First-principles data

We ran transition-state theory on rev-vdW-DF2//r2SCAN+rVV10 on the reaction Ru(C6H6)(chd) → Ru(chd)* + C6H6* (Ru(C6H6)(chd) = (benzene)(1,3-cyclohexadiene)ruthenium) at a full inhibitor layer of butanethiol (bound by BuSH → C4H9S* + ½ H2; 5.6 per nm²) on clean TiN(100) (surface cell area 1.78 nm², p = 10 Pa) (remark: not checked against measurements; from a constrained structure, not a true saddle; its electronic state is in doubt; the final products' energy is unknown; the inhibitors move aside, over an unknown barrier; the reference layer relaxed to a lower form; with estimated vibrations) and found that its log10 of the net rate per site in s⁻¹, ignoring competing reactions (150 °C) is -75.3, its log10 of the net rate per site in s⁻¹, ignoring competing reactions (250 °C) is -61.1 and its log10 of the net rate per site in s⁻¹, ignoring competing reactions (350 °C) is -51.5.

When an O atom (bonded to 1 In, 1 Ga and 1 Zn; 3.82 Å from the defect) at interstitial H (charge +1; as a hydroxyl; nearest metals In at 2.5 Å, Zn at 2.5 Å, In at 2.7 Å, In at 2.7 Å and Zn at 2.7 Å) in amorphous multicomponent oxide with In, Ga and Zn cations in a mole ratio of 1:1:2 is calculated with r2SCAN (remark: not checked against measurements; a learned potential made the glass; without the cell's charged background, about 0.2 eV higher per unit of positive charge; with the core hole its sign may differ), the initial-state O 1s binding-energy shift (relative to its element's mean in the defect-free film) is -0.54 eV and the initial-state O 1s binding-energy shift (relative to the same atom without the defect) is 0.18 eV.

We ran optB88-vdW//rev-vdW-DF2 on the reaction Al(C2H5)2(dmap)* → Al(C2H5)(dmap)* + C2H5* on Al/Ni-terminated NiAl(110) (dmap: 1-dimethylamino-2-propoxide) (remark: the same calculation in rev-vdW-DF2 missed its lab check) and found that its activation barrier from the adsorbed reactant is 0.34 eV and its energy of the transition state relative to the gas-phase reactant is -1.51 eV.

We ran HISS on Os on the Al site (Os_{Al}) in alpha-Al2O3 (total magnetic moment 1 μB for q = -2 and 0 μB for q = -3) (remark: one charge is never the lowest (negative U)) and found that its mass-weighted displacement ΔQ between the charge states (-2/-3) is 7.03 amu^½ Å and its largest displacement of an atom between the charge states (-2/-3) is 0.79 Å.

When the reaction Ir(EtCp)(cod)* → Ir(cyclo[C(CHCH3)CHCHCHCH])(cod)* + H* on Ir(111) precovered with 0.6 (EtCp) per nm² (1.61 nm² cell, cod: 1,5-cyclooctadiene) is calculated with harmonic transition-state theory on r2SCAN+rVV10//rev-vdW-DF2 (remark: the same calculation in rev-vdW-DF2 missed its lab check on clean surfaces' barriers; may be too fast, as any rise to the separated fragments isn't counted), the log10 of the forward rate constant in s⁻¹ (200 °C) is 6.1, the log10 of the forward rate constant in s⁻¹ (300 °C) is 7.3 and the log10 of the forward rate constant in s⁻¹ (400 °C) is 8.1.

When Heusler Ni2ZrIn (cell and coordinates from the r²SCAN meta-GGA) is calculated with r2SCAN + SOC, the ballistic conductance per area (across the (001) plane) is 0.642 ×10¹⁵ S/m², the ballistic conductance per area (across the (110) plane) is 0.697 ×10¹⁵ S/m² and the ballistic conductance per area (across the (111) plane) is 0.748 ×10¹⁵ S/m².

We ran optB88-vdW//rev-vdW-DF2 on the dissociation of adsorbed CN into C and N adatoms on Mo(110) with 10.7 preadsorbed O atoms per nm² (A = 1.12 nm²) (remark: not checked against measurements; the layer rearranges into a higher form than its reference, and a lower one may exist; the layer has a lower arrangement that the search missed) and found that its reaction energy (each species adsorbed separately) is -0.85 eV.

We ran ωB97M-V//ωB97X-D3(BJ) on dissociative electron capture by gaseous HfCl3(OCH2CF3) to form the HfCl3⁻ anion and neutral OCH2CF3 (remark: not checked against measurements) and found that its thermochemical threshold energy at 0 K is 4.03 eV.

We ran HISS on F on O's site in amorphous Ga-Zn oxide (Ga:Zn = 2:1) (at an O site originally bonded to Ga at 1.85 Å, Ga at 2.03 Å, Zn at 2.12 Å, Zn at 2.15 Å) (remark: a learned potential made the glass; not checked against measurements; one site in one model) and found that its reaction energy of filling the O vacancy (negative if favourable) (from ½F2, charge 0 when empty and +1 when filled, Fermi level at the conduction band minimum) is -4.23 eV and its reaction energy of filling the O vacancy (negative if favourable) (from ½F2, charge +2 when empty and +1 when filled, Fermi level at the conduction band minimum) is -5.53 eV.

When diffusion of the Be_{In}-V_{In} complex in bixbyite In2O3 (path: the lowest for long-range travel, charge -4) is calculated with PBEsol (remark: the pair may not be bound; not checked against measurements), the migration barrier is 1.84 eV.

When the gas-phase reaction [InCl2(OMe)]2 → 2 InCl2(OMe) is calculated with a collision-limit estimate on r2SCAN-D4//PBE0-D3(BJ) (remark: not checked against measurements), the log10 of an upper bound on the high-pressure rate constant in s⁻¹ (200 °C) is -5.2, the log10 of an upper bound on the high-pressure rate constant in s⁻¹ (300 °C) is -0.7 and the log10 of an upper bound on the high-pressure rate constant in s⁻¹ (400 °C) is 2.4.

When the reaction SiH2I* → SiH2* + I* on Ni/Si-terminated NiSi(111) is calculated with rev-vdW-DF2 (remark: not checked against measurements), the reaction energy (each species adsorbed separately) is -0.55 eV.

When Al(C2H5)Cl_ad → Al(C2H5)_ad + Cl_ad on Al-terminated γ-TiAl (110) is calculated with rev-vdW-DF2 (remark: this method missed its lab check), the activation barrier from the adsorbed reactant is 0.17 eV.

When Cl occupying Ni sites at the coincidence-lattice interface of NiAl(110) against Si-terminated SiC(111) of the 3C polytype (areal solute density 1/1.16 nm⁻², commensurate 10:14 surface cells, θ = 10.9°, ε(SiC) = 1.4%, -0.6%) is calculated with r2SCAN (remark: not checked against measurements; an idealized interface, with no sites tried inside the SiC), the segregation energy from a substitutional site in bulk NiAl (negative if bound) (most stable site) is -2.76 eV.

When the reaction Ru(C2H5)Cp(CO)2(g) + 5 NH3(g) → Ru(s) + C2H4(g) + 5 HCN(g) + 2 CO(g) + 8 H2(g) is calculated with rev-vdW-DF2 (remark: this method missed its lab check, putting depositions too far uphill), the electronic reaction energy is 12.71 eV, the reaction free energy with each gas at 1 bar (200 °C) is 4.13 eV, the reaction free energy with each gas at 1 bar (300 °C) is 2.76 eV and the reaction free energy with each gas at 1 bar (400 °C) is 1.38 eV.

When an O atom (bonded to 2 In, 1 Ga and 1 Zn; 3.93 Å from the defect) at interstitial H (charge -1; as H on metal; nearest metals In at 1.9 Å, In at 1.9 Å, Zn at 2.9 Å, Ga at 3.1 Å and Zn at 3.7 Å) in non-crystalline InGaZnO4 formed by cooling at 270 kelvin per picosecond is calculated with r2SCAN (remark: not checked against measurements; a learned potential made the glass; usually not the lowest form at this charge; without the cell's charged background, about 0.2 eV higher per unit of positive charge; with the core hole its sign may differ), the initial-state O 1s binding-energy shift (relative to its element's mean in the defect-free film) is -0.14 eV and the initial-state O 1s binding-energy shift (relative to the same atom without the defect) is -0.07 eV.

We ran ωB97M-V without VV10//ωB97X-D3(BJ) on gaseous GaMe2F (name: fluorodimethylgallium) and found that its dipole moment is 2.91 D.

We ran PBE0-D3(BJ)/SMD//B3LYP-D4 with no outer waters on the aqueous equilibrium [Al(H2O)6]³⁺ + C5H7O2⁻ ⇌ [Al(C5H7O2)(H2O)4]²⁺ + 2 H2O (ligand, in any protonation state: acetylacetonate) (remark: the same calculation in ωB97M-V/SMD missed its lab check; the method's mean absolute error on like measurements is 8.8 log units) and found that its log10 of the binding constant at 25 °C is 24.5.

When the reaction SiHCl3(g) → SiHCl2* + Cl* (dissociative adsorption) at the two atoms of one dimer (bare Si and bare Si) on H-precovered Si(001)-(2×1), reaction site excepted, with one Ge atom as the nearest non-bonded top-layer neighbour of like type (surface supercell of 2.36 nm²) is calculated with transition-state theory on HSE06-D3(BJ)//r2SCAN+rVV10 with a ωB97M-V cluster correction (remark: r2SCAN+rVV10 missed its lab check on barriers), the log10 of the rate of crossing the barrier in s⁻¹ (from the gas at 1 Torr, per free site, 400 °C) is 2.7, the log10 of the rate of crossing the barrier in s⁻¹ (from the gas at 1 Torr, per free site, 600 °C) is 2.4, the log10 of the rate of crossing the barrier in s⁻¹ (from the gas at 1 Torr, per free site, 800 °C) is 2.3, the log10 of the rate of crossing the barrier in s⁻¹ (from the gas at 1 Torr, per free site, 1000 °C) is 2.2, the log10 of the rate constant of crossing the barrier in s⁻¹ (from the adsorbed state, 400 °C) is 10.3 and the log10 of the rate constant of crossing the barrier in s⁻¹ (from the adsorbed state, 600 °C) is 10.6.

When Ta on the Al site (Ta_{Al}) in AlN (minimum-energy configuration at every charge state) is calculated with r2SCAN (remark: not checked against measurements), the transition level above valence band (+2/+1) is 2.84 eV, the pressure coefficient of the transition level's height above the valence band (+2/+1) is -1 meV/GPa and the pressure coefficient of the transition level's depth below the conduction band (+2/+1) is 44 meV/GPa.

We ran r2SCAN+rVV10 on a shorted capacitor of polar (Pca21) Hf0.5Zr0.5O2 (111) between Ru(0001) electrodes (6 cation planes thick, ordered alloy, hcp Ru strained to fit the film, abrupt single-domain model, polarization counted from cubic fluorite, polarized from bottom to top, with one added H atom in the bottom electrode, one per 45 Å², neutral cell, planes counted from the interface that the polarization points away from) (remark: not checked against measurements) and found that its defect-induced band shift relative to the Fermi level in cation plane 1 is 0.04 eV, its defect-induced band shift relative to the Fermi level in cation plane 2 is 0.04 eV, its defect-induced band shift relative to the Fermi level in cation plane 3 is 0.03 eV, its defect-induced band shift relative to the Fermi level in cation plane 4 is 0.02 eV, its defect-induced band shift relative to the Fermi level in cation plane 5 is 0.01 eV and its defect-induced band shift relative to the Fermi level in cation plane 6 is 0.01 eV.

We ran PBEsol ΔSCF on r2SCAN+rVV10 geometries on a C atom (in C10H24MoN3; bonded to 3 H and N; one of 2 alike) of the adsorbed product of the step O-H* + Mo(NtBu)2(NMe2)2 → O-Mo(NtBu)2(NMe2)* + HNMe2 on hydroxylated monoclinic HfO2(-111), with 2.3 terminal OH and 2.3 bridging OH per nm² (coverage 0.76 per nm²) (remark: its lab check passed, but had no case like this; the product may have lower forms) and found that its core-level C 1s binding energy (from the vacuum level of the adsorbate-free surface, calibrated to one measured line) is 289.93 eV.

We ran r2SCAN+rVV10 on the 4-formula-unit SrTiO3 perovskite supercell with 1 In substituted for Ti and 1 F for O (most favorable arrangement found, cell and ions relaxed, space group P1, referred to pseudo-cubic axes a ≤ b ≤ c) (remark: not checked against measurements; the cell is polar, so this may be a frozen ferroelectric's response; omits the quantum motion that keeps real SrTiO3 non-polar; includes local shifts around the defects) and found that its ionic polarization from formal charges is 7.5 μC/cm².

We ran r2SCAN on the S–vacancy pair (S_{Si}–V_{Si}) in Si (total magnetic moment 0 μB for q = 0 and 1 μB for q = -1) (remark: the spin is unsure; other motions may carry the capture; the carrier changes its orbital on the way; one charge would lose its carrier to a band; such barriers missed their lab check, and real ones can be far lower) and found that its Marcus capture barrier (hole capture at charge -1) is 0.69 eV.

We ran r2SCAN on an O atom (bonded to 3 In and 1 Ga at 1.89 to 2.24 Å) in amorphous multicomponent oxide with In, Ga and Zn cations in a mole ratio of 2:1:1 (quenched, defect-free, sample ID 5) (remark: such values missed their lab check; a learned potential made the glass) and found that its quadrupole coupling C_Q of ¹⁷O is -3.31 MHz and its field-gradient asymmetry η is 0.10.

We ran r2SCAN-D4//ωB97X-D3(BJ) on the gas-phase ion-pair formation e⁻ + SiF2(OMe) → SiF2⁻ + OCH3⁺ (rearranged) + e⁻ (remark: not checked against measurements) and found that its thermochemical threshold energy at 0 K is 9.91 eV.

We ran CCSD(T)//ωB97X-D3(BJ) on the gas-phase electron-impact dissociative ionization IrF + e⁻ → F⁺ + Ir + 2e⁻ (remark: not checked against measurements; includes a large, rough spin-orbit shift) and found that its thermochemical threshold energy at 0 K is 21.35 eV.

When I⁻ production by DEA to gas-phase SiOI with SiO as the neutral fragment is calculated with B2GP-PLYP-D3(BJ)//ωB97X-D3(BJ) (remark: not checked against measurements), the thermochemical threshold energy at 0 K is -2.35 eV.

When the reaction N-SiH2Cl* + NH2 → N-SiHCl* + NH3 (hydrogen abstraction by a radical; following N-H* + SiH2Cl2 → N-SiH2Cl* + HCl; the grafted Si is bonded to one NH of the surface) on β-Si3N4(0001) with NH2 at 6.0 × 10¹⁴ cm⁻² and NH at 6.0 × 10¹⁴ cm⁻² (simulation cell of area 1.50 nm²) is calculated with HSE06-D3(BJ)//r2SCAN+rVV10 with a CCSD(T) cluster correction (remark: not checked against measurements; no other adsorption site was searched), the adsorption energy before reaction (negative if bound) is -0.20 eV.

We ran PBE0-D3(BJ)/SMD//B3LYP-D4 on Ti–O bond cleavage in Ti(OH)3-OTi(OH)3 (a cluster model of TiO2) by HF together with H3O⁺ in aqueous solution (3 extra explicit H2O, [preassociated etchant] = 1 M, via initial coordination of the entering group to the metal) (remark: this method missed its lab check; the metal has fewer neighbors than in many solids, so may react far more easily than its film; the metal may hold too few waters; ωB97M-V's barriers on metals are below measured ones; forms with a further bridge, which can be much lower, were left out) and found that its Gibbs energy barrier at 25 °C (largest rise from the reactants or any minimum reached first) is 47.6 kJ/mol and its log10 of the Eyring rate per bond in s⁻¹ (25 °C, 1 mol/L of preassociated etchant) is 4.5.

When cation-codoped polar orthorhombic ZrO2 containing La (12.5% of cation sites) and Ta (12.5% of cation sites) (cell and ions relaxed to zero stress, single Zr24La4Ta4O64 SQS cell, single-domain state, 1 along the long axis, 3 along P measured from the fluorite phase) is calculated with LDA (remark: not checked against measurements), the piezoelectric constant e31 is -1.77 C/m², the piezoelectric constant e32 is -1.62 C/m², the piezoelectric constant e15 is -0.13 C/m² and the piezoelectric constant e24 is 1.12 C/m².

We ran TASK on r2SCAN geometries on InGaZnO4 (R3m) with [Hf_In] = 7.7×10²⁰ cm⁻³ (6.25% of all In sites) (crystal with Ga and Zn in separate layers, periodic array of neutral dopants, at the undoped r2SCAN lattice, site symmetry 3m, no spin-orbit coupling) (remark: the same calculation in HSE06 missed its lab check; another form is close in energy, and other methods may prefer it) and found that its optical effective mass along c (undoped host with as many electrons in rigid bands) is 0.414 m_e and its optical effective mass perpendicular to c (undoped host with as many electrons in rigid bands) is 0.396 m_e.